First-principles data

When F atom adsorbed on bare TaC(100) (adsorbate density 0.78 nm^-2) is calculated with r2SCAN+rVV10 (remark: this method missed its lab check), the E$_{ads}$ (negative for stable adsorption) is -5.46 eV and the adsorption energy referenced to half a gas-phase F$_{2}$ molecule is -4.60 eV.

When TiCl$_{4}$ on the clean SrO-terminated tetragonal SrTiO$_{3}$(001) surface (adsorbed without dissociation, 0.83/nm²) is calculated with RPBE-D3//r2SCAN+rVV10 (remark: not checked against measurements; the real surface's reconstruction is left out; a bond of the surface opens), the E$_{ads}$ (negative for stable adsorption) is -4.27 eV.

We ran rev-vdW-DF2//r2SCAN+rVV10 on adsorption system of SiF$_{2}$ on hydroxylated ZrO$_{2}$($\bar{1}$11) (monoclinic phase), 4.5 bridging OH nm^-2 (adsorbed without dissociation, 0.75/nm²) (remark: not checked against measurements; a bond of the surface opens) and found that its E$_{ads}$ (negative for stable adsorption) is -1.79 eV.

We ran optB88-vdW//rev-vdW-DF2 on Ir(211) with adsorbed BH$_{2}$OC(CF$_{3}$)(CHC(CF$_{3}$)(O)) (remark: the same calculation in rev-vdW-DF2 missed its lab check; a bond is so stretched that an adsorbate may be little more than its pieces; some starts fell apart, so it may be short-lived) and found that its adsorption energy (negative values indicate binding) is -2.73 eV and its formation energy, gas references BH$_{3}$, H$_{2}$O, CH$_{4}$, HF and H$_{2}$ is 5.24 eV.

We ran RPBE-D3//r2SCAN+rVV10 on XeF$_{2}$/α-cristobalite SiO$_{2}$(101) with 4.9 Si–CH$_{3}$ nm⁻² (adsorbed without dissociation, 0.61/nm²) (remark: not checked against measurements; at best metastable, as a reacted form is lower in r2SCAN+rVV10) and found that its E$_{ads}$ (negative for stable adsorption) is -0.24 eV.

We ran optB88-vdW//rev-vdW-DF2 on AlH2(dmap) adsorbed on Cu(111) (dmap: 1-dimethylamino-2-propoxide) (remark: the same calculation in rev-vdW-DF2 missed its lab check; some starts fell apart, so it may be short-lived) and found that its adsorption energy (negative values indicate binding) is -1.62 eV and its formation energy E$_{f}$ with respect to solid aluminum and gaseous CH$_{4}$, H$_{2}$O, NH$_{3}$ and H$_{2}$ is 1.84 eV.

When HCOOH* on Mo(110) with C5H5 preadsorbed at 2.3 nm⁻² (simulation cell of 1.75 nm² in the surface plane) is calculated with optB88-vdW//rev-vdW-DF2 (remark: the same calculation in rev-vdW-DF2 missed its lab check on clean surfaces), the adsorption energy (negative values indicate binding) is -1.65 eV.

We ran RPBE-D3//r2SCAN+rVV10 on HCl adsorbed on bare diamond(100), with symmetric dimers (2×1) (coverage 0.99 per nm², intact) (remark: the same calculation in r2SCAN+rVV10 missed its lab check; at best metastable, as a reacted form is lower in r2SCAN+rVV10) and found that its E$_{ads}$ (negative for stable adsorption) is -0.19 eV.

When InMe3 adsorbed on β-Si3N4(0001) with 6.0 NH2 and 6.0 NH per nm² (adsorbed without dissociation, 0.67/nm²) is calculated with ωB97M-V//r2SCAN+rVV10 (remark: not checked against measurements), the E$_{ads}$ (negative for stable adsorption) is -1.08 eV.

When MeSO3H adsorbed on bare monoclinic WO3(001) (adsorbed without dissociation, 0.92/nm²) is calculated with rev-vdW-DF2//r2SCAN+rVV10 (remark: not checked against measurements), the E$_{ads}$ (negative for stable adsorption) is -1.23 eV.

We ran rev-vdW-DF2 on Ru(Me-amd)2(CO)2 adsorbed on Ru(0001) precovered with 12.6 Si per nm² (1.59 nm² cell, Me-amd: N,N'-dimethylacetamidinate) (remark: this method missed its lab check on clean surfaces; the surface itself rearranges; an adsorbed state may be short-lived; the layer has a lower arrangement that the search missed; the search may have missed a lower arrangement of the layer) and found that its adsorption energy (negative values indicate binding) is -0.89 eV.

We ran RPBE-D3//r2SCAN+rVV10 on hydroxylated β-Ga$_{2}$O$_{3}$(010) (5.8 terminal + 5.8 bridging OH per nm²) with adsorbed BCl$_{3}$ (adsorbed without dissociation, 0.73/nm²) (remark: not checked against measurements; a bond of the surface opens) and found that its E$_{ads}$ (negative for stable adsorption) is -1.07 eV.